Simulation summary

Q: What does r²SCAN+rVV10 give for NaCl-type AlN with 8.33% Zn and 8.33% Zr substitution on the cation sublattice (σ = 0, single SQS configuration, Al₄₀Zn₄Zr₄N₄₈)?
A: The mean Bader net atomic charge on aluminum is 2.54 e, the mean Bader net atomic charge on zirconium is 2.37 e, the mean Bader net atomic charge on zinc is 1.19 e and the mean Bader net atomic charge on nitrogen is -2.41 e.

Task: estimate the ωB97M-V/SMD//B3LYP-D4 result for the aqueous-phase reaction in which peroxyacetic acid oxidizes the Ge-Ge bond of the germanium model cluster Ge(GeH₃)F₂-GeH₃ (3 extra explicit H2O, [etchant] = 1 M, multistep oxidation pathway) (remark: this method missed its lab check; ωB97M-V's barriers for Ge and SiGe are far above those from measured etch rates).
Answer: Gibbs free energy barrier at 25 °C (largest rise from the reactants or any preceding minimum) 112.6 kJ mol⁻¹, log10 of the pseudo-first-order Eyring rate constant per bond in s⁻¹ at 25 °C and 1 mol/L etchant -6.9 and log_10 of the second-order transition-state theory rate constant per bond in M⁻¹ s⁻¹ (25 °C, dilute limit) -6.9

Task: estimate the DD-r²SCAN result for F on O's site in wurtzite BeO (P63mc) (in its lowest form at each charge) (remark: not checked against measurements).
Answer: relaxation volume in charge state -1 with the Fermi level at the valence band maximum 8.8 Å^3, relaxation volume of the defect with charge -1, electron chemical potential at the CBM 0.7 Å^3, linear strain dependence of the formation energy under in-plane biaxial tension on (001), defect charge -1, Fermi level pinned at the valence band edge -124 meV/%, lowest slope of formation energy vs. tensile strain among defect orientations, uniaxial stress along [100], charge -1, Fermi level at the valence band maximum -52 meV/% and maximum strain derivative of the defect formation energy over orientations, uniaxial tension along [100], charge state -1, Fermi level at the VBM -35 meV/%

Q: What does rev-vdW-DF2//r²SCAN+rVV10 give for the reaction Mo(C6H6)2 → Mo(C6H6)* + C6H6 on amorphous SiO2 with 4.1 OH per nm² (1.45 nm² cell) (remark: r2SCAN+rVV10 missed its lab check on barriers; a lower path may exist; one patch of a glass that a learned potential made; the products lie above the transition state; the slab has a lower form)?
A: The barrier height measured from the adsorbed state is 1.66 eV.

Task: estimate the r²SCAN result for a Ge_{Al}-Si_{Al} pair in AlN (Cs-symmetric defect, net charge 0).
Answer: average distance between the defect Si atom and 2 neighboring N atoms 1.738 angstrom and total magnetic moment (spin contribution) 0 μ_B

Q: What does harmonic transition-state theory on optB88-vdW//rev-vdW-DF2 give for *AlF₃ → *AlF₂ + *F on the Al/Rh-terminated RhAl(110) facet (remark: the same calculation in rev-vdW-DF2 missed its lab check on barriers)?
A: The log₁₀ of the forward rate constant k_f (s⁻¹) at 200 °C is 6.3, the log₁₀ of the forward rate constant k_f (s⁻¹) at 300 °C is 7.6, the log₁₀ of the forward rate constant k_f (s⁻¹) at 400 °C is 8.5, the common logarithm of the rate constant of the back reaction in s⁻¹ per site, at 300 °C and unit coverages is 11.4 and the log10 of the fraction of gas-phase collisions with the surface that lead to reaction at 300 °C is 0.0.

Q: What does harmonic transition-state theory on rev-vdW-DF2 give for the reaction Al(CH₃)₃* + TaCl₅* → Al(CH₃)₃Cl* + TaCl₄* on the Al-terminated Al₃Ta(110) surface (remark: this method missed its lab check on barriers; further bonds break past the saddle)?
A: The lg(k_f/s⁻¹) at 200 °C, site-normalised, unit coverages is 6.1, the lg(k_f/s⁻¹) at 300 °C, site-normalised, unit coverages is 7.1 and the lg(k_f/s⁻¹) at 400 °C, site-normalised, unit coverages is 7.8.

Task: estimate the r²SCAN result for an O atom (neighbours In at 2.06 Å (which has 4 O), In at 2.09 Å (6 O), Zn at 2.14 Å (5 O); 3.47 Å from the defect) at an O vacancy holding one H (charge 0; as H on metal; the missing O was bonded to 1 In, 1 Ga and 1 Zn; nearest metals Zn at 1.7 Å, In at 2.1 Å, Ga at 2.5 Å, Zn at 3.2 Å and Zn at 3.5 Å) in amorphous InGaZnO₄ quenched at 270 K/ps (remark: a learned potential made the glass; this form is never the stable one in HSE06).
Answer: N_s↑ − N_s↓ in the atom's PAW sphere 0.007 electrons and p spin population ρ_p inside the atom's PAW sphere 0.118 electrons

Task: estimate the r²SCAN ΔSCF result for an O atom (neighbours Ga at 1.90 Å (which has 4 O), In at 2.11 Å (5 O), In at 2.25 Å (6 O), In at 2.33 Å (6 O)) in a-In-Ga-O (cation ratio In:Ga = 3:1) (melt-quench model no. 3, without defects) (remark: not checked against measurements; a learned potential made the glass).
Answer: O 1s core-level binding energy shift relative to the O average in the defect-free film 0.49 eV

Task: estimate the harmonic transition-state theory on optB88-vdW//rev-vdW-DF2 result for the surface reaction Mo(cyclo[CCHCHCHCH])(CH₂CHCH₂)(CO)₂_ads → Mo(CH₂CHCH₂)(CO)₂_ads + cyclo[CCHCHCHCH]_ads on Mo(321) (remark: the same calculation in rev-vdW-DF2 missed its lab check on barriers; the saddle has no imaginary mode on a rigid slab).
Answer: log₁₀ of the forward rate constant k_f (s⁻¹) at 200 °C 7.2, log₁₀ of the forward rate constant k_f (s⁻¹) at 300 °C 8.3, log₁₀ of the forward rate constant k_f (s⁻¹) at 400 °C 9.0 and common logarithm of the rate constant of the back reaction in s⁻¹ per site, at 300 °C and unit coverages -0.1

Q: What does r²SCAN give for a F_{O} center in quartz-type GeO₂ (energetically preferred configuration in each charge state) (remark: not checked against measurements)?
A: The min eig(P_ij), elastic dipole tensor, q = -1, E_F − E_VBM = 0 (positive for expansion) is -4.6 eV, the median eigenvalue of P_ij for q = -1 and E_F = E_v (positive = lattice expansion) is 0.5 eV and the largest principal value of the elastic dipole tensor in charge state -1 with the Fermi level at the VBM (positive for lattice expansion) is 3.1 eV.

Task: estimate the DD-PBE0 on HSE06 geometries result for O on C's site next to O on C's site in 4H-SiC (P63mc) (4H polytype, charge -1, spin 1/2, on the hexagonal site of C and the hexagonal site of C, about C1 symmetry, nucleus: O with 3 Si at 1.74 to 1.93 Å, part of the defect, 3.97 Å from the atom with the most spin).
Answer: Fermi contact hyperfine coupling a_iso of ¹⁷O -15.5 MHz, anisotropic part b of the ¹⁷O hyperfine interaction (A∥ = a_iso + 2b) -0.49 MHz, nuclear quadrupole coupling constant of ¹⁷O 6.79 MHz and local spin population from Voronoi analysis 0.005 electrons

Q: What does RPBE//rev-vdW-DF2 give for the Langmuir–Hinshelwood step cyclo[C(CHCH)CHCHCHCHCH](a) + O(a) → cyclo[C(CHC)CHCHCHCHCH](a) + OH(a) over Ru(10-11) (remark: not checked against measurements)?
A: The ΔE_rxn (species adsorbed separately) is 0.26 eV.

Q: What does transition-state theory on HSE06-D3(BJ)//r²SCAN+rVV10 give for the reaction SiH4 → SiH3* + H* on clean germanium (100) surface with p(2×2) ordering of buckled dimers (surface cell area 1.28 nm², p = 10 Pa) (remark: r2SCAN+rVV10 missed its lab check on sticking probabilities; a lower path may exist; the product can fall back, so it assumes a further step that takes 1 s)?
A: The log10(r_net / s⁻¹) per site at 150 °C, competing reactions neglected is -0.3, the log10(r_net / s⁻¹) per site at 250 °C, competing reactions neglected is 0.1, the log10(r_net / s⁻¹) per site at 350 °C, competing reactions neglected is 0.5 and the log10(r_net / s⁻¹) per site at 450 °C, competing reactions neglected is 0.3.

Q: What does LDA on r²SCAN+rVV10 geometries give for a free-standing (111) film of 5 cation layers cut from polar orthorhombic (Pca21) Hf0.5Zr0.5O2 (polar axis c, Hf and Zr in alternate planes, with 4 × (O replaced by NH) on each face per 45 Å² cell) (remark: not checked against measurements; includes the effect of the field from its faces' net charge)?
A: The area-normalized excess energy ΔE/2A (average of both faces, relative to the crystal and free NH₃ and H₂O at 0 K) is 3.086 J m-2, the excess energy over the bulk monoclinic (P21/c) polymorph and free NH₃ and H₂O molecules at 0 K is 917.6 meV per cation and the surface functionalization energy per O replaced by NH (from the bare film, reactant NH₃, byproduct H₂O, negative if downhill) is 1.060 eV.

Task: estimate the r²SCAN result for a free-standing 0.77 nm thick (100) film of orthorhombic NiSi (Pnma) (12 atomic planes, both sides ending in Si 0.87 Å above the adjacent Ni plane as cut, ordered N overlayer adsorbed on the upper side at 5.4 atoms nm⁻², current in the [001] direction at 300 K) (remark: not checked against measurements; partly reconstructed from the ideal cut).
Answer: ballistic conductance normalised to width 2.31 G₀/nm, conductance per unit cross-section in the ballistic limit 0.233 ×10¹⁵ S/m², area-normalized ballistic conductance relative to bulk 0.463, (σ/τ)/(σ/τ)_bulk at equal constant τ 0.228 and ballistic conductance normalized to the clean-film value in the same crystallographic direction 0.582

Q: What does PBEsol on HSE06 geometries give for a B_{Si}-Mnᵢ pair in Si (charge 0, spin 2, about Cs symmetry, nucleus: Si with 4 Si at 2.35 to 2.36 Å, 4.8 Å from the atom with the most spin, mean of 2 alike) (remark: the isotropic part lacks core polarization)?
A: The ²⁹Si a_iso is -3.65 MHz and the anisotropic part b of the silicon-29 hyperfine interaction (where A∥ = a + 2b) is -1.02 MHz.

Q: What does ωB97M-V//ωB97X-D3(BJ) give for the gas-phase dissociative ionization e⁻ + Se(CF3)2 → Se(CF3)⁺ + CF3 + 2 e⁻ (remark: not checked against measurements)?
A: The thermochemical onset at 0 K is 12.67 eV.

Task: estimate the transition-state theory on HSE06-D3(BJ)//r²SCAN+rVV10 result for H2O adsorbed on a full inhibitor layer of 3-hexyne (bound by hexyne + H* → C6H11*; 2.7 per nm²) on amorphous TiO₂ film surface with an areal OH density of 4.1/nm² (1.46 nm² supercell) (remark: r2SCAN+rVV10 missed its lab check on layers' densities and losses; one patch of a glass that a learned potential made).
Answer: Arrhenius activation energy of molecular desorption at 250 °C 0.67 eV, log10(k_des/s⁻¹) for molecular desorption at 150 °C 8.2, log10(k_des/s⁻¹) for molecular desorption at 250 °C 9.8, log10(k_des/s⁻¹) for molecular desorption at 350 °C 10.8 and log10(k_des/s⁻¹) for molecular desorption at 450 °C 11.5

Q: What does rev-vdW-DF2 with HSE06 band edges give for an As_{Ga} center in alpha-Ga₂O₃ (R-3c) (chemical potentials referenced to the elemental phases) (remark: not checked against measurements)?
A: The defect formation enthalpy with the Fermi energy at midgap is 1.72 eV and the stable charge state q at midgap E_F is 2 e.

Task: estimate the rev-vdW-DF2 result for atomic N adsorbed on Si-terminated ZrSi2(021) (axes c < a < b).
Answer: net Bader charge of the adsorbate -2.08 e, ΔΦ upon adsorption (1 adsorbate per 0.92 nm²) -0.14 eV and highest harmonic wavenumber of the adsorbate 736 1/cm

Task: estimate the r²SCAN-D4//ωB97X-D3(BJ) result for the gas-phase dissociation ZnMe(iBu) → ZnMe + iBu (remark: not checked against measurements).
Answer: dissociation energy at 0 K 2.76 eV

Q: What does rev-vdW-DF2 on r²SCAN+rVV10 geometries give for the reaction Si-CH3 + CH3OH → Si-OCH3 + CH4 of one molecule with one Si-CH3 bond in a-SiCN:H with 39 at.% H (modeled as Si₃₆N₂₂C₂₈H₅₄) (attack on Si bonded to 2 N and 2 C, cleaving one 1.86 Å bond to C that carries 3 H and 1 Si, at 110°, 111° and 112° to that bond, site chosen for low TS energy) (remark: not checked against measurements; the glass is a bond-switching model)?
A: The energy of the pre-reaction complex relative to the gas-phase molecule and the bare glass is -0.43 eV.

Q: What does PBE0-D3(BJ) give for the gas-phase reaction B(NEtMe)3 → B(NEtMe)2 + NEtMe (remark: not checked against measurements)?
A: The bond dissociation enthalpy (BDE) at 298 K is 432.2 kJ mol⁻¹ and the ΔS(298 K, 1 bar) for the reaction is 224 J/(mol K).

Task: estimate the r²SCAN+rVV10 result for tetragonal (P42/nmc) ZrO2 with Ti on 6.25% of the cation sites (clamped to the polar phase's (001) plane at -1% biaxial strain, in its own lowest orientation, one quasi-random Zr30Ti2O64 cell) (remark: not checked against measurements).
Answer: short lattice constant of the pseudocubic cell 4.990 angstrom, intermediate axis length of the pseudocubic unit cell 5.095 angstrom and longest cell edge in the pseudocubic setting 5.212 angstrom

Q: What does r²SCAN+rVV10 give for a free-standing (110) slab of monoclinic (P21/c) ZrO₂ with 8 cation layers (relaxed in-plane lattice parameters, as-cut surface areas, clean surfaces) (remark: not checked against measurements)?
A: The mean cation–anion bond length in cation layer 1 (numbered from the surface, average of the two faces) is 2.083 angstrom, the mean cation–anion bond length in cation layer 2 (numbered from the surface, average of the two faces) is 2.138 angstrom, the mean cation–anion bond length in cation layer 3 (numbered from the surface, average of the two faces) is 2.130 angstrom and the mean cation–anion bond length in cation layer 4 (numbered from the surface, average of the two faces) is 2.136 angstrom.

Task: estimate the scalar-relativistic PBE0 result for the Al–Ag pair (neutral atoms, isolated) (lowest state found, referenced to the free atoms) (remark: not checked against measurements).
Answer: two-body interaction energy at 0.2 Å separation 10957.2 eV, two-body interaction energy at 0.25 Å separation 6724.6 eV, two-body interaction energy at 0.3 Å separation 4432.8 eV, two-body interaction energy at 0.35 Å separation 3092.3 eV, two-body interaction energy at 0.4 Å separation 2201.3 eV and two-body interaction energy at 0.45 Å separation 1579.5 eV

Task: estimate the PBEsol result for wz-AlN:Mg,Ti with 16.7% Mg and 16.7% Ti as percentages of all cation sites ((0001) film, ε_xx = ε_yy = -3%, single SQS cell (Al₃₂Mg₈Ti₈N₄₈), single ferroelectric domain) (remark: not checked against measurements).
Answer: e33 piezoelectric coefficient 1.15 C/m2, e31 piezoelectric coefficient -0.74 C/m2, e15 piezoelectric coefficient -0.47 C/m2 and e31,f piezoelectric coefficient of a substrate-clamped film -1.18 C/m2

Task: estimate the r²SCAN with half a core hole result for an O atom (neighbours In at 2.08 Å (which has 5 O), In at 2.18 Å (6 O), In at 2.20 Å (5 O)) in amorphous In2O3 (defect-free, quenched sample 1, 1 eV broadening, energy scale calibrated to ZnO's measured peak) (remark: such values missed their lab check; a learned potential made the glass).
Answer: O K-edge absorption onset at a cross section of 0.25 Mb 531.15 eV, O K-edge XAS centroid (528–548 eV) 538.18 eV, O K-edge XAS peak position (1st of 3 peaks) 533.5 eV, photon energy of O K-edge absorption peak 2 of 3 538.3 eV and O K-edge photoabsorption peak location (no. 3 of 3) 545.5 eV

Task: estimate the r²SCAN result for an O atom (bonded to 4 Zn at 1.98 to 2.06 Å) in amorphous In-Zn oxide (In:Zn = 1:5) (defect-free, quenched sample 1) (remark: such values missed their lab check; a learned potential made the glass).
Answer: nuclear quadrupole coupling constant C_Q of ¹⁷O -2.36 MHz and EFG asymmetry parameter η 0.34

Q: What does rev-vdW-DF2 give for Ir(EtCp)(cod) adsorbed on Ir(111) precovered with 7.4 O per nm² (1.61 nm² cell, cod: 1,5-cyclooctadiene) (remark: this method missed its lab check on clean surfaces; includes a transfer of charge that depends on the cell, and is probably overstated; it binds differently on the clean surface)?
A: The change in adsorption energy relative to the clean surface (positive = weaker binding) is -0.01 eV.

Q: What does r²SCAN give for Cl at the coherent Rh(111)/Ru(0001) interface (one solute atom per 0.75 nm², with Ru strained -0.6% and -0.6% to fit a 1:1 surface-cell match at 0° rotation) (remark: this method missed its lab check; an idealized interface, with no sites tried inside the Ru; the host has moments that may be an artifact; the conductor would break within itself first)?
A: The solute-induced change in the work of separation per solute atom in the Rice-Wang model, solute on the Rh side after fracture (negative = embrittling) is -4.84 eV and the solute-induced change in work of separation, with the solute on the Rh side after fracture is -1.03 J m-2.